## Sr2GeTe4 (#40), neutral Te vacancy (site 2 of 3), 28-atom supercell, referenced to the pure elements
r2SCAN meta-GGA results
formation enthalpy: 1.70 eV

## Rh (Fm-3m), neutral Rh interstitial, 27-atom cell, from the pure elements
GFN1-xTB (tight binding) results
formation enthalpy: 5.08 eV

## La6YS8 (#139), neutral S vacancy (5-fold site), 30-atom supercell, referenced to the pure elements
r2SCAN meta-GGA results
formation enthalpy: 5.25 eV

## ZrPtSSe3 (Pm), neutral Pt-on-Zr antisite, 24-atom cell, from the pure elements
vdW-DF-cx results
remark: doubtful: it includes the strain energy of another functional's geometry
formation enthalpy: 3.14 eV

## Re2SeTe3 (P-1), neutral Se interstitial, 36-atom cell, from the pure elements
r2SCAN meta-GGA results
remark: doubtful: it includes the strain energy of another functional's geometry
formation enthalpy: 1.98 eV

## Ge5Si2C (#6), neutral Ge-on-C antisite defect, 32-atom supercell, referenced to the pure elements
r2SCAN+rVV10+SOC results
remark: doubtful: it includes the strain energy of another functional's geometry
formation enthalpy: -2.46 eV

## VTiTaO6 (#102), neutral Ti-on-vanadium antisite defect, 36-atom supercell, referenced to the pure elements
r2SCAN+D3(BJ) results
formation enthalpy: -1.66 eV

## YCu7O12 (#204), neutral Cu vacancy (6-fold site), 40-atom supercell, referenced to the pure elements
HSE06 hybrid DFT results
remark: doubtful: it includes the strain energy of another functional's geometry
formation enthalpy: 3.20 eV

## CaNiCuSi2 (#119), neutral Ca vacancy, 25-atom supercell, referenced to the pure elements
r2SCAN meta-GGA results
formation enthalpy: 3.79 eV

## Fr2PtTe2 (#71), neutral interstitial Fr, 35-atom supercell, referenced to the pure elements
DFT-LDA results
remark: doubtful: it includes the strain energy of another functional's geometry
formation enthalpy: 0.86 eV

## CaLa2Zn (#123), neutral La-on-Ca antisite defect, 32-atom supercell, referenced to the pure elements
PET-OMat-S (machine-learned potential) results
formation enthalpy: 0.03 eV

## FeCo2 (P4/mmm), neutral Co vacancy (next to 8 Fe), 24-atom cell, Fe-rich
SOGGA results
remark: doubtful: it includes the strain energy of another functional's geometry
formation enthalpy: 2.20 eV

## InAl4P2As3 (I-4m2), neutral Al-on-As antisite (next to 4 Al), 30-atom cell, from the pure elements
HSE06 hybrid DFT results
remark: doubtful: it includes the strain energy of another functional's geometry
formation enthalpy: 4.32 eV

## SrAg3Ga9 (#2), neutral Ga vacancy (5-fold site), 26-atom supercell, referenced to the pure elements
r2SCAN-L results
remark: doubtful: it includes the strain energy of another functional's geometry
formation enthalpy: -0.01 eV

## Ir2Ni (#62), neutral Ir vacancy (site 2 of 2), 24-atom supercell, Ir-rich conditions
DFT (PBEsol) results
formation enthalpy: 1.65 eV

## TaPtTe5 (#63), neutral interstitial H, 42-atom supercell, referenced to the pure elements
r2SCAN+rVV10 results
remark: doubtful: it includes the strain energy of another functional's geometry
formation enthalpy: 0.86 eV